We ran r2SCAN with half a core hole on an O atom (neighbours In at 2.07 Å (which has 6 O), In at 2.12 Å (6 O), In at 2.21 Å (6 O)) in amorphous InGaZnO4 (a-InGaZnO4) (quenched structure 6, no defects, broadening of 1 eV, energy axis shifted so the ZnO peak matches experiment) (remark: not checked against measurements; a learned potential made the glass) and found that its X-ray absorption cross-section σ at O K-edge peak 1 of 2 is 1.11 Mb and its O K-edge XAS intensity at the top of peak 2 of 2 (as a cross section) is 0.94 Mb.